monoclinic molybdenum cobalt arsenide (Mo2CoAs3) [P2_1/m] by r²SCAN => V/N 15.6 Å3/atom
Ag2HgGeSe3S [Cm] by HSE06 with spin-orbit coupling where it matters, at 300 K => hole density-of-states effective mass (HSE06) 0.64 mₑ
tetragonal Li2HgSiO4 [I-42m] by r²SCAN => formation energy per atom -2.13 eV per atom
orthorhombic barium tantalum oxide (Ba2Ta2O7) [Immm] by r²SCAN => V/N 14.9 Å3/atom
trigonal BSCl [P3m1] by optB86b-vdW => formation energy per atom -0.71 eV per atom
TaMo5N9 [Cm], (023) surface by r²SCAN => surface energy per unit area 1.99 J/m^2
tetragonal CuO [I4/mmm] by r²SCAN+U+rVV10 => calculated bandgap energy 1.26 eV
monoclinic magnesium cobalt manganese oxide (Mg8Co3Mn3O16) [C2/m] by r²SCAN+U => shear modulus μ 96 GPa, E-modulus 239 GPa
In2GaAlP4 [P2221] by r²SCAN+rVV10 => formation energy per atom -0.48 eV per atom
cubic iridium aluminum silicide (Ir13Al12Si16) [Pm-3m] by r²SCAN => magnetic moment per atom 0.00 μB per atom
orthorhombic barium strontium arsenide (Ba4SrAs4) [Cmce], (001) facet by r²SCAN (remark: on (001), with the saddle 0.01 eV below the gas) => kinetic barrier to dissociative adsorption of NH3 gas with the r2SCAN meta-GGA 0.00 eV
orthorhombic NaSr3SiS3 [Pban], gap: HSE06, wavelength: 589, thickness: 500 by an independent-particle absorption spectrum (r²SCAN, shifted to HSE06's gap) => calculated energy of the absorption threshold above the fundamental gap 0.25 eV, 589 nm refractive index 2.63, birefringence value (Δn) at λ = 589 nm 0.217